First-principles data

Crystal	Case	Method	TS imaginary frequency (lower bound) [cm^-1]
(101) surface of α-cristobalite SiO$_{2}$ with 4.9 Q³ silanols per nm²	reaction O-BH2* + NH3 → O-BH(NH2)* + H2 (co-reactant's ligand exchange; following O-H* + BH3 → O-BH2* + H2; the grafted B is bonded to one O of the surface), 1.63 nm² supercell	r2SCAN+rVV10	441